According to r²SCAN, K2HfTeO6 (Fm-3m) (+2.4% uniaxial strain along [001], other dimensions held) (remark: doubtful: two programs disagree under PBEsol) has a static dielectric constant of 18.8.